## β1-PdZn
DFT (PBE) results
bulk modulus B: 141 GPa

## ordered Mg3Sb1.5As0.5 in Cm
PET-OMAD-S (machine-learned potential) results
bulk modulus B: 44 GPa

## ordered NaI0.5Cl0.5 in P4/mmm
DFT (PBEsol) results
bulk modulus B: 20 GPa

## rock-salt scandium monophosphide
PET-OMAD-S (machine-learned potential) results
bulk modulus B: 99 GPa

## zinc-blende CdS in F-43m
PBE+D3(BJ) results
bulk modulus B: 58 GPa
experiment: CdS (hexagonal, P63mc): bulk modulus 59 GPa (293 K, polycrystal average from single-crystal data)

## MgAg2Al in Fm-3m
PET-OMAD-S (machine-learned potential) results
bulk modulus B: 85 GPa

## LaZn in Pm-3m, on the lattice of YZn
DFT (PBE) results
bulk modulus B: 83 GPa

## A15 V3Sn
DFT (PBEsol) results
bulk modulus B: 179 GPa